When TaCl5 adsorbed on bare rutile TiO2(110) (coverage 0.87 per nm², intact) is calculated with r²SCAN+rVV10 (remark: at best metastable, as a reacted form is lower in r2SCAN+rVV10), the deformation energy of the substrate is 0.07 eV, the E$_{def}$(adsorbate) is 0.06 eV, the interaction energy between the distorted adsorbate and distorted surface is -1.01 eV, the E$_{ads}$,nl (nonlocal dispersion part of the adsorption energy) is -0.48 eV, the ZPE change on adsorption is 0.02 eV and the highest-frequency harmonic mode of the adsorbate is 425 cm-1.

When (benzene)(1,3-cyclohexadiene)ruthenium adsorbed on Ru(0001), with a quarter layer of O in hcp hollows (2×2) (coverage 0.99 × 10¹⁴ cm⁻², molecular state) is calculated with r²SCAN+rVV10 (remark: partly dissociated, with a bond stretched by over 18%; at best metastable, as a reacted form is lower in r2SCAN+rVV10), the deformation energy of the substrate is 0.14 eV, the E$_{def}$(adsorbate) is 2.73 eV, the interaction energy between the distorted adsorbate and distorted surface is -4.31 eV and the E$_{ads}$,nl (nonlocal dispersion part of the adsorption energy) is -0.98 eV.

When Ti(OiPr)4 adsorbed on bare GaN(10-10) (coverage 0.55 × 10¹⁴ cm⁻², molecular state) is calculated with r²SCAN+rVV10, the deformation energy of the substrate is 0.68 eV, the E$_{def}$(adsorbate) is 2.62 eV, the interaction energy between the distorted adsorbate and distorted surface is -7.59 eV and the E$_{ads}$,nl (nonlocal dispersion part of the adsorption energy) is -1.10 eV.

When SiMe3Cl adsorbed on bare zinc-blende ZnS(110) (coverage 0.82 × 10¹⁴ cm⁻², molecular state) is calculated with r²SCAN+rVV10, the deformation energy of the substrate is 0.10 eV, the E$_{def}$(adsorbate) is 0.09 eV, the interaction energy between the distorted adsorbate and distorted surface is -0.88 eV and the E$_{ads}$,nl (nonlocal dispersion part of the adsorption energy) is -0.35 eV.

When Ta(NtBu)(NEt2)3 adsorbed on fluorinated β-Ga2O3(010), with 2.9 terminal F and 8.7 bridging F per nm² (coverage 0.49 × 10¹⁴ cm⁻², molecular state) is calculated with r²SCAN+rVV10 (remark: the surface is metastable, as it has a lower form), the deformation energy of the substrate is 2.23 eV, the E$_{def}$(adsorbate) is 2.17 eV, the interaction energy between the distorted adsorbate and distorted surface is -7.62 eV and the E$_{ads}$,nl (nonlocal dispersion part of the adsorption energy) is -1.31 eV.

We ran r²SCAN+rVV10 on CO/α-quartz SiO$_2$(10-10) with 7.6 vicinal Si–OH groups per nm² (coverage 0.76 × 10¹⁴ cm⁻², molecular state) and found that its deformation energy of the substrate is 0.09 eV, its E$_{def}$(adsorbate) is 0.00 eV, its interaction energy between the distorted adsorbate and distorted surface is -0.29 eV, its E$_{ads}$,nl (nonlocal dispersion part of the adsorption energy) is -0.10 eV, its ZPE change on adsorption is 0.03 eV and its highest-frequency harmonic mode of the adsorbate is 2222 cm-1.

We ran r²SCAN+rVV10 on AlEt3 adsorbed on Ge(100)-(2×1), with one OH and one H on each dimer, and every OH on the same side of the row (coverage 0.78 per nm², intact) (remark: at best metastable, as a reacted form is lower in r2SCAN+rVV10) and found that its deformation energy of the substrate is 0.18 eV, its E$_{def}$(adsorbate) is 0.36 eV, its interaction energy between the distorted adsorbate and distorted surface is -2.20 eV and its E$_{ads}$,nl (nonlocal dispersion part of the adsorption energy) is -0.50 eV.

When MeSH adsorbed on bare monoclinic ZrO2(-111) (coverage 0.75 × 10¹⁴ cm⁻², molecular state) is calculated with r²SCAN+rVV10 (remark: at best metastable, as a reacted form is lower in r2SCAN+rVV10), the deformation energy of the substrate is 0.16 eV, the E$_{def}$(adsorbate) is 0.05 eV, the interaction energy between the distorted adsorbate and distorted surface is -1.26 eV, the E$_{ads}$,nl (nonlocal dispersion part of the adsorption energy) is -0.27 eV, the ZPE change on adsorption is 0.05 eV and the highest-frequency harmonic mode of the adsorbate is 3143 cm-1.